Computed values

Compound; System; Functional; Remark; Arrhenius activation energy of the forward reaction (250 °C) [eV]; Log10 of the rate constant of the forward reaction in s⁻¹ (250 °C); Log10 of the reverse rate constant in s⁻¹ (250 °C)
amorphous Al₂O₃ with 7.2 OH/nm²; "reaction C2H5S* + H* → EtSH at a full inhibitor layer of ethanethiol (bound by EtSH + OH* → C2H5S* + H2O; 4.5 per nm²), in-plane cell area 1.11 nm²"; transition-state theory on HSE06-D3(BJ)//r2SCAN+rVV10; "r2SCAN+rVV10 missed its lab check on layers' densities and losses; an unconfirmed saddle; one patch of a glass that a learned potential made; the slab has a lower form; with estimated vibrations"; 0.95; 4.3; 11.3